First-principles data

Li2BiNbO6 in R3 by PBE => mean electron effective mass 0.77 m_e
tetragonal Ru2IrNi2Al5 in P4mm, #99, (001) plane strained biaxially by +2.25% by PBEsol => strain normal to the (001) plane -1.568 %